Task: estimate the r2SCAN meta-GGA result for Y3Ru2Cu in P4/mmm.
Answer: number of electrons in occupied 4d states per Y atom 2.1, occupied Y 4d band centre relative to EF -1.97 eV, number of electrons in occupied 4d states per Ru atom 7.5, occupied Ru 4d band centre relative to EF -1.64 eV, number of electrons in occupied 3d states per Cu atom 9.7 and occupied Cu 3d band centre relative to EF -3.14 eV

Task: estimate the r2SCAN+rVV10 result for Ni2FeSe3 in P2_1/m.
Answer: number of electrons in occupied 3d states per Ni atom 8.8, occupied Ni 3d band centre relative to EF -2.24 eV, number of electrons in occupied 3d states per Fe atom 6.5, occupied Fe 3d band centre relative to EF -3.60 eV, number of electrons in occupied 4p states per Se atom 4.5 and occupied Se 4p band centre relative to EF -3.97 eV

Task: estimate the r2SCAN meta-GGA result for Ra2MgMoO6 in Fm-3m.
Answer: number of electrons in occupied 4d states per Mo atom 3.4, occupied Mo 4d band centre relative to the VBM -3.71 eV, number of electrons in occupied 2p states per O atom 5.1 and occupied O 2p band centre relative to the VBM -1.76 eV

Task: estimate the r2SCAN meta-GGA result for Zr4ZnAlC2 in P-6m2.
Answer: number of electrons in occupied 4d states per Zr atom 2.9, occupied Zr 4d band centre relative to EF -2.21 eV, number of electrons in occupied 3d states per Zn atom 9.9, occupied Zn 3d band centre relative to EF -6.77 eV, number of electrons in occupied 3p states per Al atom 2.2 and occupied Al 3p band centre relative to EF -1.86 eV

Q: What does r2SCAN meta-GGA give for Li14Mn2Se9 in P-3?
A: The number of electrons in occupied 3d states per Mn atom is 5.4, the occupied Mn 3d band centre relative to the VBM is -2.36 eV, the number of electrons in occupied 4p states per Se atom is 5.3 and the occupied Se 4p band centre relative to the VBM is -1.91 eV.

Q: What does r2SCAN+rVV10 give for Rb2BiInTe4 in I-42m?
A: The number of electrons in occupied 4p states per Rb atom is 6.0, the occupied Rb 4p band centre relative to the VBM is -11.53 eV, the number of electrons in occupied 6s states per Bi atom is 2.0, the occupied Bi 6s band centre relative to the VBM is -11.01 eV, the number of electrons in occupied 6p states per Bi atom is 2.5 and the number of electrons in occupied 5s states per In atom is 1.1.

Q: What does r2SCAN meta-GGA give for YAu2Si2 in P4/nmm?
A: The number of electrons in occupied 4d states per Y atom is 2.2, the occupied Y 4d band centre relative to EF is -3.00 eV, the number of electrons in occupied 5d states per Au atom is 9.5, the occupied Au 5d band centre relative to EF is -6.12 eV, the number of electrons in occupied 3p states per Si atom is 3.1 and the occupied Si 3p band centre relative to EF is -4.24 eV.

Q: What does r2SCAN meta-GGA give for C14 TaCr2?
A: The number of electrons in occupied 5d states per Ta atom is 3.9, the occupied Ta 5d band centre relative to EF is -2.47 eV, the number of electrons in occupied 3d states per Cr atom is 5.2 and the occupied Cr 3d band centre relative to EF is -2.13 eV.